Computed values

r²SCAN predicts that a Zn atom (bonded to 4 O at 1.93 to 2.06 Å) in melt-quenched amorphous InGaZnO4 (quench rate 270 K/ps) (quenched structure 6, no defects) (remark: such values missed their lab check; a learned potential made the glass) has a ⁶⁷Zn NMR quadrupolar coupling parameter C_Q of 39.4 MHz and an electric field gradient asymmetry parameter of 0.20.

HSE06 on r2SCAN geometries predicts that a Zn atom (bonded to 4 O at 1.89 to 2.06 Å) in amorphous oxide with a metal composition of In:Ga:Zn = 5:1:3 (quenched structure 3, no defects) (remark: such values missed their lab check; a learned potential made the glass) has a ⁶⁷Zn NMR quadrupolar coupling parameter C_Q of 24.1 MHz.